Computed values

[HSE] orthorhombic K₂Ni₃S₄ in Fddd: computed E_g^dir = 2.44 eV
[r2SCAN+rVV10] triclinic Rb₂TlBiS₃ in P-1: K_0 = 19 GPa
[r²SCAN] tetragonal CaSc₂GaC in P4/mmm: V/N = 20 Å³ per atom
[HSE] AgScSe2 in P63mc: computed E_g^dir = 2.43 eV
[r2SCAN+rVV10] tetragonal BaAu₂O₄ in I4₁/a: density = 9.35 g/cm3, energy relative to the most stable decomposition products = -221 meV atom⁻¹, cohesion energy = 4.29 eV per atom
[r²SCAN] orthorhombic Rb₂CrSnTe₄ in I222: magnetic moment per atom = 0.0 μ_B/atom
[r²SCAN] cubic ScNiP in F-43m: formation energy from the elements = -1.1 eV per atom
[r2SCAN+U] orthorhombic Ra₂TiTcO₆ in Amm2: density = 8.45 g/cm3, energy relative to the most stable decomposition products = 20 meV atom⁻¹
[r²SCAN] CaCoOsSi2 in I-4m2: magnetic moment per atom = 0.0 μ_B/atom
[HSE] defect chalcopyrite CdGa2Te4 in I-4: computed E_g^dir = 1.95 eV
[r2SCAN+rVV10] K2PbS3 in Cc, no spin: K_0 = 23 GPa
[G0W0@r2SCAN] beta-CrO(OH) in Pmn2₁: G0W0/r2SCAN lowest spin-allowed direct bandgap = 3.99 eV, CBM exchange splitting ΔE_ex (G₀W₀/r²SCAN) = 0.00 eV, r2SCAN+G0W0 band gap = 3.81 eV, energy separation between the spin-up and spin-down valence band maxima in single-shot GW starting from r2SCAN = 0.00 eV; vs observed: CrO(OH) (phase not stated): optical gap = 3.0 eV (n-type inner layer of passive film on Cr, pH 8.5 buffer, photocurrent spectroscopy)
[r2SCAN+U+rVV10] scacchite (MnCl₂) in R-3m: magnetic moment per atom = 0.0 μ_B/atom
[HSE06, on r2SCAN+rVV10's cells] monoclinic Sr₄SiI₄ in P2₁/m: pressure derivative of the energy gap calculated with HSE06 = -194 meV per GPa, HSE06 bandgap deformation potential dE_g/dlnV = 1.40 eV
[HSE06 with spin-orbit coupling] rhombohedral K₃Au₃P₂ in R-3m: HSE06 direct–fundamental gap difference including SOC = 0.00 eV, SOC-induced band gap narrowing (HSE06) = 0.24 eV
[PBE0] tetragonal SrLa₂Ga₂O₇ in I4mm: formation energy from the elements = -2.8 eV per atom
[PBEsol+DMFT at 600 K, paramagnetic] monoclinic Li₃FeO₄ in P2/c, double counting: following, kelvin: 600: PM-state E_gap (DMFT) = 1.4 eV, max. long-lived local moment m_z (DMFT, PM phase) = 2.8 μ_B, maximum root-mean-square z component of the instantaneous local moment in DMFT = 3.10 μ_B
[r2SCAN+rVV10] orthorhombic CsGdZnSe₃ in Cmcm: computed band gap E_g = 2.6 eV
[GGA-PBE] ScCo3BeB in P6/mmm: maximum local magnetic moment = 0.19 μ_B, μ_0M = 0.08 T, spin polarization ratio at the Fermi energy (absolute value) = 28 %, energy change from FM to the most stable non-FM ordering = 1 meV per magnetic atom
[r2SCAN+rVV10] LiLaO2 in P3m1: V/N = 15 Å³ per atom
[BEEF-vdW] tetragonal Ba₂SrBN₃ in P4mm, compare: mixture: BEEF-vdW formation energy = -0.870 eV per atom, standard deviation σ_BEEF of the formation energy E_f = 0.245 eV per atom, E(compound) − E(competing-phase mixture) in BEEF-vdW = 28 meV atom⁻¹, ensemble uncertainty of the reaction energy for formation from the competing phases = 3 meV atom⁻¹, fraction of the ensemble in which it is lower in energy than the mixture of competing phases = 0.0 %
[r²SCAN] hexagonal Li₄Cu₆PS₅ in P-6m2: density = 4.00 g/cm3, cohesion energy = 3.56 eV per atom, density of states at the Fermi energy = 0.427 per eV per atom
[r2SCAN+D4] monoclinic SBr₂ in Cc: computed band gap E_g = 1.4 eV
[r2SCAN+rVV10] orthorhombic CuZnI₃ in C222₁: shear modulus = 12 GPa, Young's modulus = 31 GPa
[r2SCAN+rVV10] hexagonal K₄Ra₂SnAs₄ in P6₃: density = 4.34 g/cm3, cohesion energy = 2.88 eV per atom
[r2SCAN+rVV10] trigonal CsRb₂KS₄ in P31m: magnetic moment per atom = 0.0 μ_B/atom
[r2SCAN+rVV10] hexagonal SnTaSe₂ in P6₃/mmc: density = 8.17 g/cm3, energy relative to the most stable decomposition products = 4 meV atom⁻¹, cohesion energy = 5.00 eV per atom, density of states at the Fermi energy = 0.29 per eV per atom
[r²SCAN] tetragonal Na₅NiO₂S in P4/mmm: degree of spin polarisation of a current flowing in the best direction = 0.0 %, maximal altermagnetic spin-splitting energy = 0.00 eV, avg. altermagnetic splitting ΔE_avg = 0.000 eV
[r²SCAN] hexagonal MoFeP in P-62m, no spin: shear modulus = 137 GPa, Young's modulus = 353 GPa
[r2SCAN+rVV10] Sc(SO4)Cl in P4/nmm: magnetic moment per atom = 0.0 μ_B/atom
[phonons alone in PBEsol, at 300 K] trigonal Ta₂BSe₂ in P-3m1: electron MFP at room temperature = 3.5 nm
[r²SCAN] tetragonal Pr₂Mn₂O₃Se₂ in I4/mmm: density = 6.21 g/cm3, energy relative to the most stable decomposition products = -2 meV atom⁻¹